Computed values

| Compound | Space group | Theory | Optical absorption per unit volume of a small spherical particle in water between 400 and 700 nm [μm²/μm³] | Optical absorption per unit volume of a small spherical particle in water between 700 and 1350 nm [μm²/μm³] |
|---|---|---|---|---|
| BaAu2Ge2 | P4/nmm | r2SCAN meta-GGA | 21 | 6.8 |
| Ag4 As1 Se5 | #79 | r2SCAN meta-GGA | 17 | 13 |
| Cu1 Zr3 | #63 | r2SCAN meta-GGA | 14 | 3.9 |
| Ge1 Sb2 Sc6 Te3 | #12 | r2SCAN meta-GGA | 13 | 5.8 |
| Ga5 Mg1 Sc4 | #123 | r2SCAN meta-GGA | 13 | 4.0 |
| ZnAlSb2 | I-42d | r2SCAN+rVV10 | 8.3 | 22 |
| LaNi2Ge2 | P4/nmm | r2SCAN meta-GGA | 20 | 7.8 |
| Sb2 Ta1 Zr5 | #140 | r2SCAN meta-GGA | 15 | 4.7 |